Compound; System; Theory; Remark; Ea from the adsorbed state [eV]; Energy of the transition state with respect to the separated reactants [eV]
OH-terminated amorphous HfO2 (6.7 OH nm⁻²); reaction O-H* + Mo(PhEt)2 → O-Mo(PhEt)(PhEt·H)* (Mo(PhEt)2 = bis(ethylbenzene)molybdenum), A = 1.19 nm² per cell; HSE06-D3(BJ)//r²SCAN+rVV10; "r2SCAN+rVV10 missed its lab check on barriers; a lower path may exist; crowded by its periodic images; one patch of a glass that a learned potential made"; 1.90; 0.25